{"formula": "AlGa2Zr", "sg": "I-4m2, #119", "case": "(100) face, 3.9 Å film", "xc": "DFT-HSE06", "remark": "doubtful", "density of states within about 0.2 eV of the Fermi level [states/eV per atom]": 0.325}
{"formula": "Ga2CuTa", "sg": "P4/mmm, #123", "case": "Cd-for-Ga substitution (CdGa), 1 in 16", "xc": "optPBE-vdW", "density of states within about 0.4 eV of the Fermi level [states/eV per atom]": 0.244}